With r²SCAN, we obtain for Mo2RhPt6 [C2/m] a bare conduction-electron plasma energy E_p of 3.54 eV, a smallest principal value of unscreened ħω_p of 2.96 eV, a Q_LSP (−ε′/ε″) at 633 nm of 0.19, an α_s (opaque sample) of 30 %, a light transmittance τ_v of a 10 nm layer of 8 % and a width of the hyperbolic region of 0.00 eV.
Calculations on tetragonal Nb₂Au₃ [I4/mmm] with r²SCAN yield a bare conduction-electron plasma energy E_p of 6.30 eV, a smallest principal value of unscreened ħω_p of 4.63 eV, an energy of the lowest-lying plasmon of 12.55 eV, a Q_LSP (−ε′/ε″) at 633 nm of 0.38, an α_s (opaque sample) of 33 % and a light transmittance τ_v of a 10 nm layer of 26 %.
With r²SCAN, we obtain for trigonal Pd₂GaAl₂ [P-3m1] a bare conduction-electron plasma energy E_p of 6.00 eV, a smallest principal value of unscreened ħω_p of 4.72 eV, an energy of the lowest-lying plasmon of 16.47 eV, a Q_LSP (−ε′/ε″) at 633 nm of 0.26, an α_s (opaque sample) of 41 % and a light transmittance τ_v of a 10 nm layer of 31 %.
Calculations on hexagonal CaRh₃Sn₂ [P6mm] with r²SCAN yield a bare conduction-electron plasma energy E_p of 5.06 eV, a smallest principal value of unscreened ħω_p of 3.13 eV, an energy of the lowest-lying plasmon of 11.09 eV, a Q_LSP (−ε′/ε″) at 633 nm of 0.67, an α_s (opaque sample) of 42 % and a light transmittance τ_v of a 10 nm layer of 40 %.
Calculations on tetragonal LaPd₃Si [P4mm] with r²SCAN yield a bare conduction-electron plasma energy E_p of 4.24 eV, a smallest principal value of unscreened ħω_p of 3.93 eV, a Q_LSP (−ε′/ε″) at 633 nm of 0.37, an α_s (opaque sample) of 41 %, a light transmittance τ_v of a 10 nm layer of 33 % and an average interband ε₂ between 800 and 2500 nm of 34.
Calculations on monoclinic Au₅Si [Cm] with r²SCAN yield a bare conduction-electron plasma energy E_p of 5.33 eV, a smallest principal value of unscreened ħω_p of 5.02 eV, a Q_LSP (−ε′/ε″) at 633 nm of 0.52, an α_s (opaque sample) of 31 %, a light transmittance τ_v of a 10 nm layer of 24 % and a width of the hyperbolic region of 0.00 eV.
With r²SCAN, we obtain for hexagonal Zr₅Ge₃P [P6₃/mcm] a bare conduction-electron plasma energy E_p of 3.04 eV, a smallest principal value of unscreened ħω_p of 2.60 eV, an energy of the lowest-lying plasmon of 18.02 eV, an α_s (opaque sample) of 48 %, a light transmittance τ_v of a 10 nm layer of 22 % and a width of the hyperbolic region of 0.00 eV.
Calculations on Mg6ZnGa [Amm2] with r²SCAN yield a bare conduction-electron plasma energy E_p of 6.42 eV, a smallest principal value of unscreened ħω_p of 6.31 eV, an energy of the lowest-lying plasmon of 11.75 eV, a Q_LSP (−ε′/ε″) at 633 nm of 1.9, an α_s (opaque sample) of 14 % and a light transmittance τ_v of a 10 nm layer of 16 %.
Calculations on tetragonal Sc₂HfGa₉ [P4/mmm] with r²SCAN yield a bare conduction-electron plasma energy E_p of 6.28 eV, an energy of the lowest-lying plasmon of 14.67 eV, a Q_LSP (−ε′/ε″) at 633 nm of 0.14, an α_s (opaque sample) of 31 %, a light transmittance τ_v of a 10 nm layer of 13 % and a width of the hyperbolic region of 0.00 eV.
Calculations on orthorhombic Y₃Nb₂Al₉ [Immm] with r²SCAN yield a bare conduction-electron plasma energy E_p of 2.00 eV, a smallest principal value of unscreened ħω_p of 1.61 eV, an energy of the lowest-lying plasmon of 15.01 eV, an α_s (opaque sample) of 45 %, a light transmittance τ_v of a 10 nm layer of 21 % and a width of the hyperbolic region of 0.00 eV.
With r²SCAN, we obtain for ZrNi6Zn6 [Immm] a bare conduction-electron plasma energy E_p of 3.86 eV, a smallest principal value of unscreened ħω_p of 2.68 eV, an energy of the lowest-lying plasmon of 14.05 eV, a Q_LSP (−ε′/ε″) at 633 nm of 0.62, an α_s (opaque sample) of 33 % and a light transmittance τ_v of a 10 nm layer of 25 %.
Calculations on LaAu6In2 [Immm] with r²SCAN yield a bare conduction-electron plasma energy E_p of 4.33 eV, a smallest principal value of unscreened ħω_p of 4.11 eV, an energy of the lowest-lying plasmon of 10.22 eV, a Q_LSP (−ε′/ε″) at 633 nm of 0.50, an α_s (opaque sample) of 32 % and a light transmittance τ_v of a 10 nm layer of 25 %.
With r²SCAN, we obtain for A15 Ta3Au [Pm-3n] a bare conduction-electron plasma energy E_p of 4.03 eV, an energy of the lowest-lying plasmon of 17.86 eV, a Q_LSP (−ε′/ε″) at 633 nm of 0.04, an α_s (opaque sample) of 36 %, a light transmittance τ_v of a 10 nm layer of 14 % and an average interband ε₂ between 800 and 2500 nm of 53.
Calculations on Fe3Pt2 [P4/mmm] with r²SCAN yield a bare conduction-electron plasma energy E_p of 6.08 eV, a smallest principal value of unscreened ħω_p of 5.30 eV, an energy of the lowest-lying plasmon of 22.46 eV, an α_s (opaque sample) of 38 %, a light transmittance τ_v of a 10 nm layer of 16 % and a width of the hyperbolic region of 0.00 eV.
With r²SCAN, we obtain for Mg4NiBi [C2/c] a bare conduction-electron plasma energy E_p of 3.17 eV, a smallest principal value of unscreened ħω_p of 2.40 eV, an energy of the lowest-lying plasmon of 12.02 eV, a Q_LSP (−ε′/ε″) at 633 nm of 0.03, an α_s (opaque sample) of 41 % and a light transmittance τ_v of a 10 nm layer of 20 %.
With r²SCAN, we obtain for trigonal Pd₃CuAg₂ [P-3m1] a bare conduction-electron plasma energy E_p of 6.34 eV, a smallest principal value of unscreened ħω_p of 5.75 eV, a Q_LSP (−ε′/ε″) at 633 nm of 0.46, an α_s (opaque sample) of 33 %, a light transmittance τ_v of a 10 nm layer of 28 % and a width of the hyperbolic region of 0.00 eV.